Computed values

Compound	System	Method	Remark	Result
otherwise H-terminated Si(111)	band of the Si-Si stretch of SiH3 bonded to Si (mixed with the motion of the slab's own bonds; one mode per cell) at the reacting site after the step SiH4(g) → SiH3* + H* (at two neighbouring top atoms (bare Si and bare Si)), in-plane cell area of 1.2 nm²	r2SCAN+rVV10	the product may have lower forms	harmonic wavenumber 458 cm-1; harmonic wavenumber with D in place of H 447 cm-1
amorphous SiO2 with a surface OH density of 4.1 nm⁻²	band of the Si-O stretch of O bonded to Hf and Si (mixed with the antisymmetric Hf-O stretch of O bonded to Hf and Si; Si-O stretch of OH bonded to Si; the lower in wavenumber of 2 such; one mode per cell) at the reacting site after the step O-H* + O-HfCl3* → (O)2HfCl2* + HCl (earlier: HfCl4 binds at O-H and loses Cl as HCl), in-plane cell area of 1.5 nm²	r2SCAN+rVV10	such values missed their lab check in r2SCAN+rVV10; one small patch, and a learned potential made the glass; the product may have lower forms	harmonic wavenumber 987 cm-1
β-Si3N4(0001) with 6.0 NH2 and 6.0 NH per nm²	band of the Si-N stretch of NH bonded to Hf and Si (mixed with the motion of the slab's own bonds; one mode per cell) at the reacting site after the step N-H* + Hf(NMe2)4 → N-Hf(NMe2)3* + HNMe2, 1.5 nm² cell	rev-vdW-DF2	such values missed their lab check in r2SCAN+rVV10; the product may have lower forms	harmonic wavenumber 865 cm-1